HSEsol predicts that Al2Te6Zn3 in C2 has a ΔEf of -0.6 eV per atom.